[PBEsol] CdSSe4Zn4 [Imm2, #44]: electron band mass = 0.10 m0
[r2SCAN] Cd3Mg3Se8Zn2 [Pm, #6], in the unit cell of Mg3Zn2Cd3S8: electron band mass = 0.14 m0